Crystal  Symmetry  Method  Cell volume per atom [Å3/atom]
Ga2 Li1  Fm-3m, cubic  PET-MAD-S 1.6 (machine-learned potential)  16.9
C2 Mo1 Ta1 W1  R3m, rhombohedral  r2SCAN  12.0